First-principles data

crystal & space group & case & theory & result & observed \\
\hline
CaScTe2 & R-3m & - & r2SCAN meta-GGA & ρ 4.96 g/cm3; energy above the lowest-energy combination of other phases 67 meV per atom; cohesive energy 4.23 eV per atom; D(EF) 0.59 per eV per atom & - \\
rhombohedral ordered Ga0.5Al1.5O3 & R3, #146 & temperature: 300, grain: 20 & Boltzmann equation in r2SCAN & average lattice thermal conductivity at room temperature from the Boltzmann transport equation with r2SCAN 18.58 W/m·K; lattice thermal conductivity along the least conductive direction at room temperature (BTE, r2SCAN) 18.10 W/m·K; max/min LTC anisotropy at room temperature (DFT-r2SCAN + BTE) 1.08; mean fractional phonon linewidth at room temperature from r²SCAN Boltzmann transport calculations 1.01 %; fraction of the phonon thermal conductivity carried by interband tunneling at room temperature (r2SCAN BTE) 2.42 %; average lattice thermal conductivity at room temperature for a grain size of 20 nm (r2SCAN) 5.9 W/m·K & - \\
rhombohedral PtGe2S2 & R-3, #148 & - & r2SCAN+rVV10 & ρ 6.81 g/cm3; energy above the lowest-energy combination of other phases 86 meV per atom; cohesive energy 4.53 eV per atom; D(EF) 0.03 per eV per atom & - \\
monoclinic AgAuSb2Te2 & Cc, #9 & temperature: 300 & r2SCAN+rVV10 & lattice thermal conductivity along the c axis at room temperature (BTE, r2SCAN) 1.74 W/m·K & - \\
BaCaAl8 & P4/mmm & (113) surface & r2SCAN meta-GGA & work function φ 3.6 eV & - \\
KCuS & Pnma & - & r2SCAN+rVV10 & ρ 2.61 g/cm3; energy above the lowest-energy combination of other phases 24 meV per atom; cohesive energy 3.54 eV per atom & - \\
rhombohedral Pt7Al3O6 & R-3m, #166 & (10-14) slab & r2SCAN meta-GGA & work function φ 5.2 eV & - \\
YBiTe3 & Fddd & - & HSE06 hybrid DFT & calculated Eg^dir 1.93 eV; ρ 6.18 g/cm3; energy above the lowest-energy combination of other phases 30 meV per atom & YBiTe3 (Bi2Te2S type, R-3m): density = 6.78 g/cm³ (directly measured density) \\